Simulation summary

formula	space group	case	theory	remark	⟨ε⊥⟩ [%]
BaSrHf2O6	P4/mmm	+1% uniaxial strain along [001]	r²SCAN	-	-0.188
Mo₄SSeTe₆	No. 156	+1.5% uniaxial deformation along [112̄0]	rev-vdW-DF2	-	-0.338
Hf₄ZnSi	No. 97	+1% uniaxial deformation along [110]	PBE	-	-0.287
BaSrTi2O6	P4/mmm	+2% uniaxial strain along [110]	PBE	-	-0.505
Pb₅SSeTe₃	No. 107	+1.6% uniaxial deformation along [001]	PBE	-	-0.160
HfZnO₃	No. 155	+2.25% uniaxial deformation along [0001]	PBEsol	-	-0.584
TiTaCo8Cu2	R3m	-2% uniaxial strain along [0001]	PBEsol	-	0.623
MnFe	P4/mmm	+1.6% uniaxial strain along [001]	PBEsol	doubtful	-0.531
CdSnSb₂	No. 156	+1% uniaxial deformation along [0001]	PBEsol	-	-0.262
Mg₂CdZn₂O₅	No. 160	-3% uniaxial deformation along [0001]	r²SCAN	-	0.918
W₆AlSiC₄	No. 187	-1% uniaxial deformation along [11̄00]	PBEsol	-	0.328
2H-WSe₂	-	-2.4% uniaxial deformation along [0001]	PBE+D3(BJ)	-	0.167
TiO₂	No. 152	+1.6% uniaxial deformation along [11̄00]	PBEsol	-	-0.599
ZrTiS₃Se	No. 156	+2% uniaxial deformation along [112̄0]	r2SCAN+D3(BJ)	-	-0.392
In₂Ga₄As₅Sb	No. 156	-2% uniaxial deformation along [112̄0]	r²SCAN	-	0.472
BaZrIn₆	No. 123	-1% uniaxial deformation along [001]	PBEsol	-	0.304
CoPt₄Ni₃Si₈	No. 6	+2.4% uniaxial deformation along [001]	PBE	-	-0.734
BaCrSb₂	No. 139	+0.75% uniaxial deformation along [001]	PBE	-	-0.231
Fe2CoNi	P4/mmm	+0.5% uniaxial strain along [001]	LDA	-	-0.214
cubic spinel CuRh₂O₄	-	+0.75% uniaxial deformation along [110]	PBEsol	doubtful	-0.360
Y2PdInSn4	P4/mmm	+1.5% uniaxial strain along [110]	PBEsol	-	-0.512
Cd2SeTe	R-3m	-1.2% uniaxial strain along [0001]	PBEsol	-	0.404
Nb₃VC₃Si	No. 156	-3% uniaxial deformation along [11̄00]	r²SCAN	-	0.996
In₂CoNiBi₂	No. 160	+0.75% uniaxial deformation along [0001]	PBEsol	-	-0.288